Simulation summary

We ran GGA-PBEsol on HfSiO₄ [P2₁, #4] and found that its mean distance from the Si site to its 7 nearest neighbours is 2.048 Å.